Simulation summary

Formula	Space group	Case	Functional	Result	observed
monoclinic Li<sub>4</sub>O(O<sub>2</sub>)	No. 12	-	r2SCAN	crystal density 2.15 g/cm^3; signed distance to the hull of all other phases (positive above) 62 meV/atom; atomisation energy per atom 3.78 eV/atom	-
monoclinic InSi<sub>2</sub>Sb	No. 9	-	r2SCAN+rVV10	volume per atom 27.5 Å^3/atom	-
tetragonal K<sub>2</sub>Nb<sub>5</sub>O<sub>9</sub>	No. 123	double counting: following, bands: r2scan, kelvin: 600	r2SCAN+DMFT at 600 K, paramagnetic	DMFT-calculated electronic gap of the paramagnet 0.0 eV; ratio of the DMFT effective mass to the band mass 1.12; DMFT-calculated electronic heat capacity coefficient per f.u. 10.3 mJ/(mol K²); maximum single-axis long-lived local moment of the paramagnetic phase from DMFT 0.13 μB; largest DMFT instantaneous local moment m<sub>inst</sub> along the spin quantisation axis 1.54 μB	-
MgV2Se4	P2/c	-	r2SCAN+rVV10	volume per atom 20.5 Å^3/atom	-
Sc2GaB2	Pmma	-	r2SCAN	formation energy per atom -0.78 eV/atom	-
trigonal Ti<sub>2</sub>V	No. 164	-	r2SCAN+D4	formation energy per atom 0.03 eV/atom	-
HfTi7	P-6m2	-	r2SCAN	volume per atom 18.0 Å^3/atom	-
monoclinic CuO	No. 15	-	HSE06	theoretical E<sub>g</sub>^dir 3.28 eV; crystal density 6.56 g/cm^3; signed distance to the hull of all other phases (positive above) 48 meV/atom	CuO (tenorite, C2/c): density = 6.4 g/cm³
triclinic Fe<sub>21</sub>Ti<sub>9</sub>O<sub>40</sub>	No. 1	-	r2SCAN+U	net spin moment 1.09 μB per atom	-
monoclinic Sr<sub>4</sub>CoFeN<sub>4</sub>	No. 11	-	r2SCAN	volume per atom 18.7 Å^3/atom	-
La2CuSiN4	P21/m	-	r2SCAN	volume per atom 16.1 Å^3/atom	-
LiCo2O4	Fd-3m	-	r2SCAN	G 55 GPa; tensile modulus 148 GPa	-